DFT results

crystal; symmetry; theory; volume [Å^3/atom]
Ti2Ni3Cu; No. 164; PET-OMat-S (machine-learned potential); 12.7